Computed values

Formula  Symmetry  Method  Volume [Å³/atom]
CoNiCu  P3m1  vdW-DF2  12.0